* diamond cubic elemental silicon (space group Fd-3m, cubic), pair made of interstitial fluorine and interstitial oxygen ($\mathrm{F_{i}}$–$\mathrm{O_{i}}$), charge -1, Cs symmetry, local vibrational mode: the 2nd highest of 2: r²SCAN isotope shift of the harmonic wavenumber (¹⁸O in place of ¹⁶O at the defect's O) -10.9 cm-1
* Rh(C$_2$H$_5$)F$_5$* fragmentation step giving RhF$_5$* + C$_2$H$_5$* on an Rh(111) slab: harmonic transition-state theory on rev-vdW-DF2 (remark: this method missed its lab check on barriers; a much lower path may exist) log10 of the forward rate constant in s⁻¹ (200 °C) -1.3, log10 of the forward rate constant in s⁻¹ (300 °C) 1.0, log10 of the forward rate constant in s⁻¹ (400 °C) 2.7, log10 of the backward rate constant in s⁻¹ (300 °C, per site at unit coverages) -2.9
* aniline adsorbed on a free monolayer of WSe2, adsorbed as the whole molecule, 0.66 per square nanometre: r2SCAN+rVV10 shortest nonbonded distance from adsorbate C to surface Se 3.48 Å
* a rearranged form of amorphous HfO2 with F, after adsorbing 1.7 HF per nm², 1.20 nm² cell: r2SCAN+rVV10 (remark: a rebuilt layer, which a real surface needn't reach; from a provisional projection; one patch of a glass that a learned potential made) mean F-Hf ICOHP (added F bonded to 2 Hf, with at least one of those over 0.6 Å above it) -4.03 eV, mean F-Hf bond order ICOBI (added F bonded to 2 Hf, with at least one of those over 0.6 Å above it) 0.41